Compound & Space group & System & Theory & Remark & Result \\
\hline
F-43m 3C-SiC with Sb impurities filling 3.7% of the Si sites (N_Sb = 1.8×10²¹ cm⁻³) & - & periodic array of neutral dopants, at the undoped r2SCAN lattice, no spin-orbit coupling & HSE06 on r²SCAN geometries & not checked against measurements & VBM shift upon doping, with host-core alignment -0.068 eV; Bloch character retained by the valence band edge 99 %; Sb character of the VBM 2.1 %; CBM energy of the doped crystal relative to the pristine CBM, after alignment at the host cores -0.162 eV; band-unfolding weight of the CBM state 99 %; atom-projected weight of Sb at the conduction band edge EC 9.3 % \\
InGaZnO4 & #10 & complex of tungsten at the indium position and an indium vacancy, with its cations ordered, in its lowest form at each charge & hybrid DFT (HSE06) & the supercell may bias an open shell's anisotropy; not checked against measurements & CTL (+1/0) referenced to the valence band edge, cell volume changed hydrostatically by -1.5% 0.836 eV; CTL (+1/0) referenced to the valence band edge, cell volume changed hydrostatically by +1.5% 0.907 eV; (+1/0) charge transition level above the VBM at -2% biaxial strain in the (001) plane 0.948 eV; (+1/0) charge transition level above the VBM at +2% biaxial strain in the (001) plane 0.780 eV; CTL (+1/0) referenced to the valence band edge at -1% strain, uniaxial loading along [100] 0.888 eV; CTL (+1/0) referenced to the valence band edge at +1% strain, uniaxial loading along [100] 0.853 eV \\
pair of neutral Br and Re atoms in vacuum & - & lowest electronic state found, relative to the separate atoms & scalar-relativistic ωB97M-V & not checked against measurements & interaction energy at a separation of 0.35 Å 8954.9 eV; interaction energy at a separation of 0.4 Å 6128.4 eV; interaction energy at a separation of 0.45 Å 4324.9 eV; interaction energy at a separation of 0.5 Å 3096.0 eV; interaction energy at a separation of 0.6 Å 1618.7 eV; interaction energy at a separation of 0.7 Å 907.1 eV \\
pair of neutral Cr and Rh atoms in vacuum & - & lowest electronic state found, head-on collision, by centre-of-mass energy & scalar-relativistic PBE0 & not checked against measurements & internuclear separation at closest approach for E = 1000 eV 0.597 angstrom; internuclear separation at closest approach for E = 3000 eV 0.4156 angstrom \\
OH-terminated α-Al2O3(0001) with a bridging-OH coverage of 15.3 per nm² & - & reaction O-AlMe(OiPr)* + H2O → O-Al(OH)(OiPr)* + CH4 (co-reactant's ligand exchange; following O-H* + AlMe2(OiPr) → O-AlMe(OiPr)* + CH4; the grafted Al is bonded to one O and one OH of the surface), 1.37 nm² cell & RPBE//r²SCAN+rVV10 & not checked against measurements & E_ads of the unreacted molecule (negative = bound) -0.23 eV; reaction energy ΔE, separated reactants → separated products -1.45 eV; reaction energy excluding product desorption (separated reactants to adsorbed products) -1.37 eV; E_des of the gaseous product -0.09 eV \\
Ge-I & - & carbon in an interstitial position, at the measured lattice, charge +1, C2v symmetry, local vibrational mode: the highest of 2, mainly a stretch of Ge-C & DFT-PBEsol & - & vibrational wavenumber in the harmonic approximation using a cell with 64 sites and a single k point 719 cm⁻¹ \\
amorphous In-Ga-Zn-O (In:Ga:Zn = 2:1:3) & - & In atom (neighbours O at 2.09, 2.20, 2.24, 2.27 and 2.31 Å; nearest metal Zn at 2.96 Å; 1.83 Å from the defect) at an O vacancy holding one H (charge 0; as H on metal; the missing O was bonded to 2 In, 1 Ga and 1 Zn; nearest metals In at 1.7 Å, In at 1.8 Å, Ga at 2.5 Å, Zn at 2.6 Å and Zn at 3.2 Å) & HSE06 on r²SCAN geometries & a learned potential made the glass; this form is never the stable one in HSE06 & atomic s spin population ρs in the PAW sphere 0.056 electrons; α minus β p-electron population in the atom's PAW sphere 0.049 electrons; net spin of d character in the atom's projector augmented-wave sphere 0.017 electrons \\
gas-phase dissociation Mo(NtBu)2Me2 → Mo(NtBu)Me2 + NtBu & - & - & PBE0-D3(BJ)//ωB97X-D3(BJ) & not checked against measurements; the double hybrid and the other functionals disagree & bond dissociation energy (BDE) at 0 K 4.94 eV \\
bare NiAl (110) substrate & - & C atom (bonded to 3 H and N; one of 2 alike) of intact adsorbed HNMe2, coverage 1.08 per nm² & r²SCAN on r²SCAN+rVV10 geometries & - & Bader charge on C in the ground state 0.27 e \\
gas-phase reaction SiH2(SMe2) → SiH2 + Me2S & - & - & r²SCAN-D4//PBE0-D3(BJ) & not checked against measurements & bond strength as the dissociation enthalpy at T = 298 K 134.2 kJ/mol \\
cleavage of the Si–O bond in the Sn silicate model cluster Si(OH)3-OSn(OH)3 by aqueous HF & - & 3 further explicit waters, etchant at 1 mol/L, associative path & PBE0-D3(BJ)/SMD//B3LYP-D4 & this method missed its lab check; includes the metal's uptake of water; the metal may hold too few waters; forms with a further bridge, which can be much lower, were left out & ΔG(separated reactants → reactant complex) at 25 °C -34.6 kJ/mol; ΔG of TS1 for Si-F bond formation at 25 °C with respect to the separate reactants 30.0 kJ/mol; ΔG(separated reactants → intermediate adduct) at 25 °C -22.2 kJ/mol; Gibbs free energy change ΔG on going from the separated reactants to the second TS (Si–O scission) at 25 °C -5.2 kJ/mol; G(product complex) − G(separated reactants) at 25 °C -26.6 kJ/mol \\
YCoC2 & Amm2 & r2SCAN structure, axes a < b < c & r²SCAN with spin–orbit coupling & - & Fermi velocity averaged over the Fermi surface 2.64 ×10⁵ m/s \\